DFT results

Q: What does r2SCAN on HSE06 geometries give for Ga on Si's site next to Sc on Si's site in 4H-SiC (P63mc) (4H polytype, charge -1, spin 1/2, on the hexagonal site of Si and the quasi-cubic site of Si, about Cs symmetry, nucleus: Sc with 4 C at 2.10 to 2.17 Å, part of the defect, 2.12 Å from the atom with the most spin) (remark: not checked against measurements)?
A: The quadrupole coupling eQVzz/h of ⁴⁵Sc is 10.4 MHz.

Task: estimate the DD-PBE0 on HSE06 geometries result for a Sc–Ti defect pair (Sc_Mg–Ti_Mg) in B1 magnesium oxide (charge 0, spin 3/2, about C2v symmetry, nucleus: Sc with 6 O at 2.12 to 2.22 Å, part of the defect, 2.71 Å from the atom with the most spin) (remark: not checked against measurements).
Answer: quadrupole coupling eQVzz/h of ⁴⁵Sc 3.25 MHz